Simulation summary

crystal  system  functional  remark  result
the aqueous cleavage of the Si-N bond of SiF3-NHSi(OH)3 (a cluster model of silicon nitride) by H3PO4  3 further explicit waters, etchant at 1 mol/L, associative path  ωB97M-V/SMD//B3LYP-D4  this method missed its lab check; the change with temperature is unreliable; another path, with a much lower barrier, may be taken instead; ωB97M-V's Si-N barriers are far below those from measured etch rates  effective activation Gibbs energy at 80 °C (maximum rise above the lowest preceding minimum, reactants included) 45.3 kJ/mol; log10(k_Eyring/s⁻¹) per bond at 80 °C with 1 mol/L etchant 6.2; effective activation Gibbs energy at 160 °C (maximum rise above the lowest preceding minimum, reactants included) 63.8 kJ/mol; log10(k_Eyring/s⁻¹) per bond at 160 °C with 1 mol/L etchant 5.3
HF2⁻ etching of the Si-H bond of the SiH(CH3)2-H cluster (model for H-rich SiC or SiCO) in water  3 extra explicit H2O, [etchant] = 1 M, direct route, no adduct  ωB97M-V/SMD//B3LYP-D4  this method missed its lab check; the change with temperature is unreliable  effective activation Gibbs energy at 80 °C (maximum rise above the lowest preceding minimum, reactants included) 89.3 kJ/mol; log10(k_Eyring/s⁻¹) per bond at 80 °C with 1 mol/L etchant -0.3
the aqueous cleavage of the Si-O bond of Si(OH)F2-OH by two HF  3 further explicit waters, etchant at 1 mol/L, its parts already together, associative path  ωB97M-V/SMD//B3LYP-D4  this method missed its lab check; the change with temperature is unreliable  effective activation Gibbs energy at 80 °C (maximum rise above the lowest preceding minimum, reactants included) 50.4 kJ/mol; log10(k_Eyring/s⁻¹) per bond at 80 °C with 1 mol/L pre-associated etchant 5.4
Al–As oxidation by Br2(aq) in AlAs modeled as the AlCl2(H2O)-AsH2 cluster  stepwise oxidation mechanism, 3 additional explicit waters, etchant concentration 1 mol/L  ωB97M-V/SMD//B3LYP-D4  this method missed its lab check; the change with temperature is unreliable; rough, as its top isn't a saddle; the metal has fewer neighbors than in many solids, so may react far more easily than its film; the metal may hold too few waters; ωB97M-V's barriers on metals are below measured ones  effective activation Gibbs energy at 80 °C (maximum rise above the lowest preceding minimum, reactants included) 18.5 kJ/mol; log10(k_Eyring/s⁻¹) per bond at 80 °C with 1 mol/L etchant 10.1
aqueous cleavage of the B-O bond of BF2-OSi(OH)3 (a cluster model of borosilicate glass) by HF with HCl  microsolvated by 3 additional H2O, c(preassociated etchant) = 1 mol/L, associative path  ωB97M-V/SMD//B3LYP-D4  this method missed its lab check; the change with temperature is unreliable; rough, as its top isn't a saddle  effective activation Gibbs energy at 80 °C (maximum rise above the lowest preceding minimum, reactants included) 65.7 kJ/mol; log10(k_Eyring/s⁻¹) per bond at 80 °C with 1 mol/L pre-associated etchant 3.1
reaction in which H2O2 oxidizes the Si-Si bond of the silicon model cluster SiF3-SiH2F in water  stepwise oxidation mechanism, 3 additional explicit waters, etchant concentration 1 mol/L  ωB97M-V/SMD//B3LYP-D4  this method missed its lab check; the change with temperature is unreliable  effective activation Gibbs energy at 80 °C (maximum rise above the lowest preceding minimum, reactants included) 50.0 kJ/mol; log10(k_Eyring/s⁻¹) per bond at 80 °C with 1 mol/L etchant 5.5
In–P oxidation by H2O2(aq) in InP modeled as the In(OH)2(H2O)-PH2 cluster  stepwise oxidation mechanism, 6 additional explicit waters, etchant concentration 1 mol/L  ωB97M-V/SMD//B3LYP-D4  this method missed its lab check; the change with temperature is unreliable; probably too high, as this functional overestimates saddles with a long O-O bond; the metal has fewer neighbors than in many solids, so may react far more easily than its film; the metal may hold too few waters; ωB97M-V's barriers on metals are below measured ones  effective activation Gibbs energy at 80 °C (maximum rise above the lowest preceding minimum, reactants included) 123.4 kJ/mol; log10(k_Eyring/s⁻¹) per bond at 80 °C with 1 mol/L etchant -5.4
wet-etch step cleaving the Ge-H bond of Ge(SiH3)3-H (SiGe cluster model) with HF and H3O⁺ in water  reactants plus 3 explicit H2O, preformed etchant complex conc. 1 M, direct non-adduct route  ωB97M-V/SMD//B3LYP-D4  this method missed its lab check; the change with temperature is unreliable; ωB97M-V's barriers for Ge and SiGe are far above those from measured etch rates  effective activation Gibbs energy at 80 °C (maximum rise above the lowest preceding minimum, reactants included) 150.8 kJ/mol; log10(k_Eyring/s⁻¹) per bond at 80 °C with 1 mol/L pre-associated etchant -9.4
water attack on the Si-H bond of the SiH2(GeH3)-H cluster (model for SiGe), aided by NH3, in aqueous solution  3 extra explicit H2O, [etchant] = 1 M, associative pathway  ωB97M-V/SMD//B3LYP-D4  this method missed its lab check; the change with temperature is unreliable  effective activation Gibbs energy at 80 °C (maximum rise above the lowest preceding minimum, reactants included) 107.6 kJ/mol; log10(k_Eyring/s⁻¹) per bond at 80 °C with 1 mol/L etchant -3.0
the aqueous oxidation of the Si-H bond of SiH(SiH3)(OH)-H (a cluster model of silicon) by H2O2  3 further explicit waters, etchant at 1 mol/L, multistep oxidation  ωB97M-V/SMD//B3LYP-D4  this method missed its lab check; the change with temperature is unreliable  effective activation Gibbs energy at 80 °C (maximum rise above the lowest preceding minimum, reactants included) 134.6 kJ/mol; log10(k_Eyring/s⁻¹) per bond at 80 °C with 1 mol/L etchant -7.0
rupture of the Si–N bond of Si(CH3)2(NH2)-NHSiH3 (a molecular model of SiCN) in water on attack by HO2⁻ (whose O–O linkage stays intact)  3 extra explicit H2O, [etchant] = 1 M, associative pathway  ωB97M-V/SMD//B3LYP-D4  this method missed its lab check; the change with temperature is unreliable; ωB97M-V's Si-N barriers are far below those from measured etch rates  effective activation Gibbs energy at 80 °C (maximum rise above the lowest preceding minimum, reactants included) 89.3 kJ/mol; log10(k_Eyring/s⁻¹) per bond at 80 °C with 1 mol/L etchant -0.3
aqueous reaction of water with the SiO2 model cluster Si(OSiH3)(OH)2-OSiH3 that breaks the Si–O bond  model with 4 extra explicit waters, reacting associatively in pure water  ωB97M-V/SMD//B3LYP-D4  this method missed its lab check; the change with temperature is unreliable  effective activation Gibbs energy at 80 °C (maximum rise above the lowest preceding minimum, reactants included) 94.0 kJ/mol; log10 k (Eyring, per bond, k in s⁻¹, 80 °C, pure water) -1.0; effective activation Gibbs energy at 160 °C (maximum rise above the lowest preceding minimum, reactants included) 112.9 kJ/mol; log10 k (Eyring, per bond, k in s⁻¹, 160 °C, pure water) -0.7